Calculated properties

Compound  Symmetry  Theory  Longitudinal sound speed of a polycrystal [km/s]  Shear sound speed of a polycrystal [km/s]  Debye temperature from the elastic constants [K]
Sr₅Bi₃  No. 193  r2SCAN+rVV10, from the elastic constants  3.21  1.93  187
YZrN₂  No. 166  r2SCAN, from the elastic constants  8.04  4.88  679
Sc6MoO12  R-3  r2SCAN, from the elastic constants  8.14  4.30  632
BaRh2Zn3  Cmcm  r2SCAN+rVV10, from the elastic constants  3.97  1.80  224
KScO₂  No. 166  r2SCAN+rVV10, from the elastic constants  7.64  4.49  617
Hf₂CuAs  No. 11  r2SCAN, from the elastic constants  4.78  2.72  345
AlTi₃N₄  No. 221  r2SCAN, from the elastic constants  10.45  6.28  985
sulvanite copper niobium sulfide  No. 215  r2SCAN+rVV10, from the elastic constants  4.49  2.62  314
Ba24TiSi7O40  I-4m2  r2SCAN, from the elastic constants  4.87  2.64  341